Simulation summary

crystal; symmetry; system; functional; remark; result; experiment
Al4Cu3Pt; P4/mmm; -; EAM (force field); doubtful: it relaxed to a cell whose proportions differ from the given one's by over 8%; "second-order elastic constant C11 62.40 GPa; second-order elastic constant C12 96.78 GPa; second-order elastic constant C13 86.67 GPa; second-order elastic constant C33 178.1 GPa; second-order elastic constant C44 41.72 GPa"; -
AlBN2; Cm; +0.8% biaxial strain in the (100) plane; PBE; -; calculated minimum direct band gap 3.387 eV; -
PdSe2; Pa-3; -1.5% biaxial strain in the (111) plane, other dimensions held; PBEsol; -; calculated E_g 0.00 eV; PdSe2 (orthorhombic, Pbca): band gap 0.4 eV (polycrystal, thermal gap, p-type)
TiHf2VSi4; Pmmm; -; PBEsol; -; "theoretical density 7.751 g/cm3; mean nearest-neighbour distance 2.572 angstrom; cell length a 3.664 angstrom; b 4.440 angstrom; unit cell dimension c 7.481 angstrom; average nearest-neighbor distance at the 12-coordinate V site 2.740 angstrom"; -
NbWS4; P-6m2; -; PBE+D3(BJ); -; atomic volume 18.0 Å^3/atom; -
BiCu4As3S4; Pm; -0.8% biaxial strain in the (001) plane; SevenNet-l3i5 (machine-learned potential); -; "E_strained − E_unstrained 0.667 meV/atom; ⟨σ_∥⟩ (tension positive) -0.639 GPa"; -
Co2AgAl; Fm-3m; -; LAK; -; "N(E) within ~0.2 eV of E_F 0.650 states/eV per atom; Fermi velocity averaged over the Fermi surface 4.271 10⁵ m/s; spin polarization around the Fermi energy -51.57 %; largest on-site spin moment 1.475 μB"; -
Sn3GeSe8; P2/m; -; LDA; -; atomic volume 23.7 Å^3/atom; -
cubic perovskite CaCsCl3; -; +3% biaxial strain in the (110) plane, other dimensions held; LDA; -; calculated minimum direct band gap 5.322 eV; -
Zr3HfO8; P-4m2; +0.75% biaxial strain in the (001) plane; PBE; -; electron effective mass m* 0.88 m_e; -
HfSnS2Se2; P3m1; -; SevenNet-l3i5+D3(BJ) (machine-learned potential); without LO-TO splitting; highest-frequency Γ mode without LO–TO splitting 314 cm-1; -
Bi3SbTe6; Pm; -2.4% uniaxial strain along [100]; HSE06; -; calculated E_g 0.72 eV; -